Calculated properties

[HSE06] NH4GaF4 (I-4c2, tetragonal): calculated band gap = 8.07 eV
[HSE06] ErGeNbO6 (P312) (remark: 4f levels left out): calculated band gap = 4.67 eV
[HSE06] LiTl2ScCl6 (R-3, rhombohedral): calculated band gap = 5.00 eV
[HSE06] Hg2SO4 (P2/c, monoclinic): calculated band gap = 3.18 eV